Simulation summary

InAlO3 (R3c), +2% uniaxial strain along [1-100] by PBEsol → unit-cell parameter a 5.221 Å, lattice constant c 13.32 Å, calculated density 6.099 g/cc, average nearest-neighbor distance ⟨dNN⟩ 1.940 Å, shortest bond length from Al to its first coordination sphere 1.888 Å, largest Al–ligand distance in the first coordination shell 2.022 Å
Co1 Sc1 Si1 (Pnma) by PBE → net magnetic moment μ 0.00 μB/atom